## S2Ta, two-dimensional structure, bilayer, parallel stacking, S over Ta
rev-vdW-DF2 results
density of states within about 0.2 eV of the Fermi level: 0.515 states/eV per atom
binding energy of the two layers: 0.382 J/m²

## NbS2, two-dimensional structure, bilayer, parallel stacking, S over Nb
DFT-PBEsol results
density of states within about 0.2 eV of the Fermi level: 0.839 states/eV per atom